Simulation summary

1. AgInGeSe4 (I-4), +0.5% uniaxial strain along [001]: GGA-PBEsol V/N 25.5 Å³/atom
2. Pt2AuIn (P4/mmm, no. 123): GGA-PBEsol E_f -0.33 eV/atom